According to GGA-PBEsol, ZrTiPSe2 (P2/m) (remark: doubtful: it includes the strain energy of another functional's geometry) has an energy of mixing ΔE<sub>mix</sub> (reference states: Ti<sub>2</sub>PSe<sub>2</sub> and Zr<sub>2</sub>PSe<sub>2</sub>, both in space group R-3m) of 27.95 meV atom⁻¹.